1. Ba2LaTaO6 (C2/m), -3% biaxial strain in the (001) plane: DFT (r2SCAN) static εr 30.3 [measured: unstrained Ba(La0.5Ta0.5)O3 (alloy): static permittivity 37 (ceramic, microwave frequency)]
2. GaAl3N4 (R3m), at the lattice parameters of InAl3N4: DFT (PBEsol) static εr 10.1
3. ZrRhBi (F-43m), -2% biaxial strain in the (001) plane: DFT (PBEsol) static εr 24.8
4. MgAl2O4 spinel: DFT (PBEsol) static εr 8.2 [measured: static permittivity 8.18 (spinel, single crystal, at 1 MHz, two-terminal with edge corrections)]
5. tetragonal scheelite BiVO4, +1% axial strain in the [001] direction: r2SCAN+D3(BJ) static εr 66.2 [measured: unstrained BiVO4 (C2/c): static permittivity 68 (ceramic, microwave frequency)]
6. Cs2Rb2KNa3S4 (Fmm2): DFT (PBEsol) static εr 9.9
7. SrZn2O3 (Immm): DFT (r2SCAN) static εr 21.4
8. K2LiScI2Br4 (I4/m), +0.75% (110) biaxial strain: DFT (PBEsol) static εr 12.7
9. Al2CS (I-42d): DFT (PBEsol) static εr 10.7
10. LuIn2GaN4 (P3m1): DFT (PBEsol) (remark: doubtful) static εr 12.7
11. AcZn2PN4 (I-42m), (100) biaxial strain, ε∥ = +2.25%, ε⊥ = 0: DFT (PBEsol) static εr 18.8
12. K2Li4LaAcAs4 (C2/m), +1% (001) biaxial strain: DFT (r2SCAN) static εr 18.6
13. LuFCl2 (C2/c), at p = 4 GPa: DFT (r2SCAN) static εr 9.5
14. CsVOBrCl3 (P1), (100) biaxial strain, ε∥ = +2%, ε⊥ = 0: DFT (PBEsol) (remark: doubtful) static εr 7.8
15. BaSc2HfO6 (R3): r2SCAN+D3(BJ) static εr 17.1
16. CsAuCl6 (R-3): DFT (PBEsol) (remark: doubtful) static εr 6.9